Computed values

crystal, space group, system, method, remark, result
Pb2SeTe, -, "ultrathin sheet, fixed Sn2SeTe cell", HSE06, -, optical absorption of the free-standing film at λ = 589 nm 22.37 %; optical absorption of the free-standing film at λ = 193 nm 6.872 %
ClNO, Pnma, at a pressure of 2 GPa, r2SCANh, -, computed lowest direct band-gap energy E_dir 2.749 eV
MoPt12, Im-3, -, r2SCAN, -, formation energy from the elements -0.06 eV atom⁻¹
BaNiSn2, Cmcm, -, HSE06, without LO-TO splitting, ω_max(Γ) 191 cm^-1
Ga2SSe, P21/m, -, r2SCAN+D3(BJ), -, conduction-band effective mass 0.19 m_e
AlCo5Ni4, P3m1, -, PBEsol, -, mean atomic volume 10.7 A^3/atom
Cd6HgS7, R3m, -, HSE06, -, formation energy from the elements -0.67 eV atom⁻¹
AgCa2Co3, R-3m, -, HSE06, doubtful, formation energy from the elements -0.07 eV atom⁻¹
Ag3RuF7, Cm, -, TASK, -, total magnetic moment per atom 0.18 Bohr magnetons per atom
Cu2InNaSe4Ti, P-42m, fixed Cu2AgInTiSe4 cell, r2SCAN, -, conduction-band effective mass 0.77 m_e
Be2Mg3Se2Te3, R3m, +2% biaxial strain in the (0001) plane, r2SCAN+rVV10, -, directional harmonic mean hole mass ⟨1/mh*⟩⁻¹ 0.502 m_e; strain energy 5.587 meV per atom; ⟨σ∥⟩ (tension positive) 1.688 GPa
B2NP, -, "sheet, on the lattice of B2NAs", GLLB-SC, -, computed energy band gap 3.18 eV
CoFe3, P2/m, -, PBEsol+SOC, -, DOS within ~0.2 eV of EF 0.688 states/eV per atom; highest spin moment of any atom 2.460 μ_B; magnitude of the largest atomic orbital magnetic moment 0.078 μ_B
Li2AgF3, P-3m1, at 4.5 GPa, HSE06, -, lattice parameter a 2.891 angstrom; c-axis lattice parameter 7.971 angstrom; volumetric mass density 5.144 g cm⁻³; average nearest-neighbour interatomic distance 2.068 angstrom; d_min(F–first shell) 1.989 angstrom; distance from fluorine to the furthest atom in its first coordination sphere 2.011 angstrom
Cd2STe, R3m, R3m order with 50% unlike pairs, HSE06, -, mean atomic volume 30.2 A^3/atom
In2Pt, I4/mcm, -, MACE-MPA-0 (machine-learned potential), -, formation energy from the elements -0.41 eV atom⁻¹
Ge5Hf6Si, C2, -, SevenNet-l3i5 (machine-learned potential), -, lowest zone-center optical phonon frequency (negative if imaginary) 52.45 cm^-1
F2Se2W, Cmcm, -, r2SCANh, -, computed lowest direct band-gap energy E_dir 1.537 eV
AuPt2Te6, P-31m, -, PBEsol, -, formation energy from the elements -0.30 eV atom⁻¹
Cu2ZnGeS2Te2, C2, +2.4% biaxial strain in the (001) plane, HSE06, -, lattice parameter a 12.92 angstrom; unit-cell edge length b 5.808 angstrom; c-axis lattice parameter 5.550 angstrom; volumetric mass density 5.179 g cm⁻³; average nearest-neighbour interatomic distance 2.400 angstrom; d_min(Cu–first shell) 2.357 angstrom
Hf2S2TeSe, Imm2, -, PET-MAD-S 1.6 (machine-learned potential), -, K0 42 GPa
AsIn5Sb4, I-4, -, LAK, -, mean atomic volume 36.0 A^3/atom
B2O6PbSr, R-3, under biaxial strain of +3% in the (0001) plane, r2SCAN, -, strain energy 13.02 meV per atom; ⟨σ∥⟩ (tension positive) 5.617 GPa
B2Ta3, P4/mbm, uniaxial strain ε = +0.5% along [100], PBEsol, -, mean atomic volume 12.4 A^3/atom